W2GeSiO8 (Pmmm) by PET-OMAD-S (machine-learned potential) (remark: without LO-TO splitting) -> highest Γ-point phonon frequency 810 1/cm
Ag2Se (Fm-3m), +2.4% biaxial strain in the (001) plane, other dimensions held by PBEsol -> energy relative to the unstrained structure 10.94 meV atom⁻¹, avg. in-plane stress (+ = tension) 3.149 GPa
Dy2CF2 (P-3m1) by SevenNet-l3i5 (machine-learned potential) -> arithmetic mean of the Voigt and Reuss shear moduli 49.57 GPa, Young's modulus (Voigt–Reuss–Hill average) 129.3 GPa, C11 199.8 GPa, C12 91.27 GPa, C13 75.19 GPa, C33 133.1 GPa
MoRuN (I-4m2) by PBE -> volume 11.9 A^3/atom
SnSi5C6 (P3m1), -1.5% [0001] uniaxial strain by PBEsol -> energy relative to the unstrained structure 3.896 meV atom⁻¹, stress along the uniaxial loading direction (positive for tension) -7.423 GPa
Ni2PdCoSi8 (Cm) by PET-OMat-S (machine-learned potential) -> lowest Γ-point phonon frequency excluding acoustic modes (imaginary reported as negative) 80.53 1/cm
orthorhombic barium metaplumbate, +0.5% [100] uniaxial strain by HSE06@PBE (remark: doubtful: the k-points may have missed a band edge, or a crossing of bands) -> calculated E_gap 0.47 eV
AlIn2Sb3 (I-4m2) by HSE06@PBE -> calculated E_gap 0.87 eV